| Compound | Method | Remark | Activation energy along the proposed path, from separately adsorbed reactants [eV] |
|---|---|---|---|
| reaction HfCp2Cl2* + H* → HfCp2Cl* + HCl* on Si-terminated HfSi(210) (axes b < c < a) | r2SCAN+rVV10//rev-vdW-DF2 | the same calculation in rev-vdW-DF2 missed its lab check; freeing the products takes more than this barrier; no saddle, and the path may rise further; a reactant or product has no intact minimum | 1.72 |
| surface reaction Ta(NH2)I4(ads) + H(ads) → Ta(NH2)I3(ads) + HI(ads) on N-terminated ε-TaN(10-11) | RPBE//rev-vdW-DF2 | the barrier may be far too high, as the path may not begin at the reactant's lowest pose; no saddle, and the path may rise further | 2.13 |
| *Al(CH3)2 + *RhCl3 → *Al(CH3)2Cl + *RhCl2 on the mixed Al/Rh-terminated RhAl(110) surface | r2SCAN+rVV10//rev-vdW-DF2 | the same calculation in rev-vdW-DF2 missed its lab check; close to its periodic image, so may depend on the cell's size; no saddle, as the path falls straight to the products | 0.07 |
| reaction ScBr2* + H* → ScBr* + HBr* on Sc/Si-terminated ScSi(010) (axes c < a < b) | optB88-vdW//rev-vdW-DF2 | the same calculation in rev-vdW-DF2 missed its lab check; no saddle, and the path may rise further; the top lies below the separated reactants or products | 3.14 |